DFT results

At the r2SCAN+rVV10 level, Ba2CdTeO6 (I4/m) shows a ρ of 6.99 g/cm³, an E_hull (compound itself excluded from the hull) of -77 meV atom⁻¹ and a cohesive energy Ec of 4.79 eV atom⁻¹. At the r2SCAN+rVV10 level, MoHgTl6P8O16F16 (C2/m, no. 12) shows a ρ of 4.96 g/cm³, an E_hull (compound itself excluded from the hull) of 102 meV atom⁻¹ and a cohesive energy Ec of 4.50 eV atom⁻¹.